Simulation summary

crystal	case	functional	remark	activation energy offset from titanium self-diffusion by vacancy hopping (migration energy difference minus vacancy binding energy) [eV]
Ga at an Ti site in a-Ti42Si8N50	avg. over sites	r2SCAN meta-GGA	not checked against measurements; a learned potential made the glass; other atoms move most in some hops; only 2 sites gave a value; sites were chosen for an easy hop of the host's atom	-0.34